Simulation summary

Crystal, Space group, Theory, Volume [Å³ per atom]
hexagonal MoGeSi, P-62m, DFT-r2SCAN, 15.1
tetragonal intermetallic CaCuSn, P4/nmm, DFT-PBEsol, 22.6